Calculated properties

## Ni<sub>3</sub>ZnAl<sub>2</sub> (P4/mmm)
HSE results
formation energy: -0.57 eV/atom

## CaMg5Se6 (C2/m), -0.5% biaxial strain in the (100) plane
r²SCAN results
volume: 21.3 Å³/atom

## SiO2 (Ibam), -3.6% biaxial strain in the (010) plane
non-SCC DFTB (tight binding) results
energy relative to the unstrained cell: 8.442 meV/atom
mean in-plane stress, positive in tension: -2.949 GPa

## Mg3CdSSeTe2 (Cm), at 4 GPa
HSE results
calculated smallest direct gap: 2.536 eV

## Al<sub>4</sub>P<sub>2</sub>AsSb (I-4)
AFQMC results
cohesive energy: 3.960 eV/atom

## Ca<sub>2</sub>Pd<sub>3</sub>Si (R-3m), +2% biaxial strain in (11-20), no Poisson relaxation
HSE results
calculated band gap: 0.00 eV

## KRhSe<sub>2</sub> (P-3m1)
GGA-PBEsol results
remark: doubtful
mean electronic relative permittivity: 12.02
mean lattice thermal conductivity at 300 K: 6.966 W/(m K)
lattice thermal conductivity across the c axis at 300 K: 9.297 W/(m K)
lattice thermal conductivity along the c axis at 300 K: 2.303 W/(m K)
mean lattice thermal conductivity at 300 K with a single isotope of each element: 7.136 W/(m K)
long-wavelength refractive index (mean over directions): 3.467

## ScAl<sub>2</sub>N<sub>3</sub> (Cmc2<sub>1</sub>)
DD-r²SCANH results
calculated band gap: 4.55 eV

## monoclinic GaPS2Se2 (C2, #5)
PET-OMat-S+D3(BJ) (machine-learned potential) results
lowest optical phonon at the zone centre (negative if imaginary): 54.86 cm⁻¹

## PbHgSeTe (P-6m2), lattice parameters set to SnHgSeTe values
r²SCAN results
calculated band gap: 0.00 eV

## ZrSe<sub>2</sub>Br<sub>2</sub> (C2/m)
MS-PBEl results
remark: doubtful: it includes the strain energy of another functional's geometry
formation energy: -1.15 eV/atom

## Zn<sub>6</sub>SeTe<sub>5</sub> (P-4m2)
Stillinger-Weber (force field) results
elastic constant C44: 26.72 GPa
Poisson's ratio (Hill average): 0.324
longitudinal speed of sound in a polycrystal: 3.967 km/s
transverse speed of sound in a polycrystal: 2.022 km/s
elastic Debye temperature: 223.8 K

## Mo<sub>5</sub>PtAl<sub>2</sub> (P-4m2), lattice parameters set to Mo<sub>5</sub>CuAl<sub>2</sub> values
HSE results
density of states within about 0.2 eV of the Fermi level: 0.514 states/eV per atom

## O (C2/m)
LDA results
remark: without LO-TO splitting
highest zone-center phonon: 1605 cm-1

## IrPtAl<sub>2</sub> (Pmmm)
LDA results
volume: 13.7 Å³/atom

## ScMoSnN (P-6m2)
rSCAN results
volume: 15.5 Å³/atom